Within PBEsol, a neutral Co-site vacancy (V(Co)) in FeCo2Ga4 [I4/mmm] (28-atom supercell, elemental reference states) is found to have a defect formation energy of 0.1 eV. Within r2SCAN, a neutral W-on-Te antisite in a sheet of WSTe (48-atom cell, from the pure elements) is found to have a defect formation energy of 5.0 eV. La4Sc4Ge4CN [Cmmm] was studied in PBEsol, where its formation enthalpy equals -1.1 eV atom⁻¹. Ga substituting for Ge (Ga(Ge)) in Ca3Ru4Ge4 [I-43m] (1 of 12 replaced) was studied in LDA (remark: doubtful: it includes the strain energy of another functional's geometry), where its energy of substitution equals 0.6 eV. Within PBEsol, N substituting for C (N(C)) in Sc3CP [Cmcm] (1 of 6 replaced) (remark: doubtful: the average over energy may be far from the value at the Fermi level itself, and can even change the other way) is found to have a density of states N(E) averaged over approximately EF ± 0.4 eV of 0.744 states/eV per atom. A neutral Al-site vacancy (V(Al)) (site 1 of 2) in CdAl2SnO6 [R3] (40-atom supercell, elemental reference states) was studied in TPSS (remark: doubtful: it includes the strain energy of another functional's geometry), where its defect formation energy equals 11.9 eV. Zr substituting for Al (Zr(Al)) in chalcopyrite silver aluminum selenide (1 of 10 replaced) was studied in HSE06, where its energy of substitution equals 0.2 eV. Within r2SCAN, a neutral N-site vacancy (V(N)) in K3H2GeNO3 [P-1] (supercell of 40 atoms) is found to have a calculated largest energy gap near the Fermi level of 3.566 eV and a calculated energy of the lowest unoccupied state relative to the highest occupied state of 0.150 eV. Within r²SCAN+SOC, TiAgZnIn [P4mm] is found to have a density of states N(E) averaged over approximately EF ± 0.2 eV of 0.510 states/eV per atom and an average electron speed at the Fermi level of 4.253 10⁵ m/s. A neutral S-site vacancy (V(S)) (4-fold site) in NaCdSbS3 [C2/c] (supercell of 24 atoms) was studied in HISS, where its calculated largest energy gap near the Fermi level equals 1.928 eV and its calculated energy of the lowest unoccupied state relative to the highest occupied state equals 1.928 eV. Mn substituting for Cr in WCr4Al [F-43m] (1 in 16) was studied in rMS-RPBEl, where its density of states N(E) averaged over approximately EF ± 0.4 eV equals 0.681 states/eV per atom. Within r2SCAN, Pt substituting for Ir (Pt(Ir)) (site 1 of 3) in MgSc6Ir5 [C2/m] (1 of 10 replaced) is found to have a density of states N(E) averaged over approximately EF ± 0.4 eV of 0.335 states/eV per atom. Within PBEsol, K2TlPO4 [Imm2] is found to have a θD from elastic constants of 240.0 K. A sheet of FePd2O6 [P-31m] (layer count 2) was studied in v2-sregTM, where its magnetization M equals 0.2 μB/atom. Within r²SCAN+D3(BJ), a neutral Zn vacancy (site 1 of 2) in MgZnO2 [P-421m] (32-atom cell) is found to have a total magnetic moment per cell of 0.000 Bohr magnetons and a highest spin magnetic moment among all atomic sites of 0.457 Bohr magnetons. CsAsH2 [Cm] was studied in SCAN+rVV10, where its effective mass of electrons equals 0.46 mₑ. Within r2SCAN, Ti substituting for Cr (Ti(Cr)) (site 1 of 3) in TlCr5Se8 [P-1] (1 of 10 replaced) is found to have an energy of substitution of -1.1 eV. Mn substituting for Cu (Mn(Cu)) in Ni2CuIn2 [P-3m1] (1 of 6 replaced) was studied in PBEsol, where its a-axis lattice constant equals 4.126 angstrom, its unit-cell edge length c equals 5.285 angstrom, its mean dopant-site bond length (CN = 6) equals 2.485 angstrom and its lattice volume change on a per-atom basis equals 0.377 %. Within HSE06, a HfAgGe2(100) slab [P4/nmm] (5.8 Å thick film) is found to have a density of states N(E) averaged over approximately EF ± 0.2 eV of 0.440 states/eV per atom. A sheet of Li2ReBr6 [P-31m] (layer number N = 1) was studied in PBEsol (remark: not the ground state), where its VBM depth below vacuum equals 6.4 eV. Within HSE06, an Y5HfP6(010) slab [C2/m] (17.6 Å thick film) is found to have a calculated band-gap energy of 0.0 eV. A neutral S-site vacancy (V(S)) (site 1 of 7) in ordered NbWS3.5Te0.5 [P1] (24-atom supercell, elemental reference states) was studied in HSE06+D3(BJ) (remark: doubtful: it includes the strain energy of another functional's geometry), where its defect formation energy equals 3.5 eV. Within r2SCAN, ordered TiIn0.5Al0.5 [P4/mmm] is found to have a density of states N(E) averaged over approximately EF ± 0.4 eV of 0.752 states/eV per atom, a modulus of rigidity (Hill average) of 66.78 GPa, a VRH-averaged elastic modulus E of 167.4 GPa, a c11 of 207.3 GPa, a c12 of 65.71 GPa and a c13 of 72.61 GPa. a Sn4SbAs2(101) slab [I-42m] (10.5 Å thick film) was studied in HSE06 (remark: doubtful: it includes the strain energy of another functional's geometry), where its specific surface energy equals 0.4 J/m².